{"compound": "amorphous InGaZnO4", "system": "metal atom (of those within 4 Å) whose 1s level changes most at interstitial H (charge +1)", "method": "LAK on r²SCAN geometries", "remark": "such values missed their lab check; a learned potential made the glass; some sites include a lasting rearrangement of the glass", "absolute ⁷¹Ga C_Q (mean of 25 sites where that metal is Ga) [MHz]": 17.5, "smallest absolute ⁷¹Ga NQCC (C_Q) across 25 sites where that atom is Ga [MHz]": 9.2, "magnitude of the strongest ⁷¹Ga NMR quadrupolar coupling C_Q among 25 such Ga sites [MHz]": 30.7, "1σ site-to-site scatter of the unsigned ⁷¹Ga quadrupole coupling C_Q (e²qQ/h) for 25 sites where the atom in question is Ga [MHz]": 5.2, "size of the quadrupole coupling C_Q of ⁷¹Ga (mean over the 17 sites where it's bonded to 4 O) [MHz]": 17.6, "size of the quadrupole coupling C_Q of ⁷¹Ga (mean over the 8 sites where it's bonded to 5 O) [MHz]": 17.2}